compound & space group & system & method & result \\
\hline
Ir3RuO8 & Immm & +2% uniaxial strain along [100] & DFT (r2SCAN) & density of states N(E) averaged over approximately E$_{F}$ ± 0.4 eV 0.460 states/eV per atom; tension-positive uniaxial stress 10.41 GPa \\
intermetallic CaPd$_{6}$Bi & Cmmm & P4/mmm order & vdW-DF3-opt2 & density of states N(E) averaged over approximately E$_{F}$ ± 0.4 eV 0.565 states/eV per atom \\